DFT-HSE06 predicts that interstitial Rh in β-Si3N4 (P63/m) (charge -2, spin 1/2, about C3h symmetry, nucleus: Si with 4 N at 1.72 to 1.74 Å, 6.05 Å from the atom with the most spin, mean of 6 alike) (remark: this charge is never the stable one; the isotropic part lacks core polarization) has a weakest principal silicon-29 hyperfine coupling of -2.75 MHz, a ²⁹Si principal hyperfine coupling constant (intermediate in magnitude) of -2.78 MHz and a largest-magnitude principal value of the ²⁹Si hyperfine tensor of -2.91 MHz.
DFT-HSE06 gives Pt on Si's site next to Sn on Si's site in diamond cubic Si (Fd-3m) (charge +1, spin 1/2, about Cs symmetry, nucleus: Si with 4 Si at 2.35 Å, 3.76 Å from the atom with the most spin, mean of 2 alike) (remark: the isotropic part lacks core polarization) a weakest principal silicon-29 hyperfine coupling of -11.9 MHz, a ²⁹Si principal hyperfine coupling constant (intermediate in magnitude) of -12.4 MHz and a largest-magnitude principal value of the ²⁹Si hyperfine tensor of -24.4 MHz.
DFT-HSE06 gives O at the C position neighboring a Si-on-C antisite defect in 4H-silicon carbide (#186) (4H polytype, charge +1, spin 1/2, on the hexagonal site of C and the quasi-cubic site of C, about Cs symmetry, nucleus: Si with 4 Si at 2.15 to 2.20 Å, part of the defect, 3.12 Å from the atom with the most spin) (remark: this charge is never the stable one; the isotropic part lacks core polarization) a weakest principal silicon-29 hyperfine coupling of 2.81 MHz, a ²⁹Si principal hyperfine coupling constant (intermediate in magnitude) of 4.13 MHz and a largest-magnitude principal value of the ²⁹Si hyperfine tensor of 4.58 MHz.